First-principles data

crystal & system & functional & remark & ¹¹⁵In quadrupole coupling C_Q (eQV_zz/h) [MHz] & EFG tensor asymmetry \\
\hline
amorphous In-Ga mixed oxide with a molar In-to-Ga ratio of 1:5 & In atom (with a share of the trapped electrons; neighbours O at 2.24, 2.25, 2.27 and 2.28 Å; nearest metal In at 2.95 Å; 5.06 Å from the defect) at interstitial H (charge -1; as a hydroxyl; nearest metals Ga at 2.4 Å, Ga at 2.7 Å, In at 2.7 Å, Ga at 2.8 Å and In at 3.2 Å) & r²SCAN & such values missed their lab check, which had only other elements; a learned potential made the glass; it may ionize in a larger cell; metals trap two of the electrons, and in HSE06 such forms are almost never as stable as charge +1 & 332 & 0.64 \\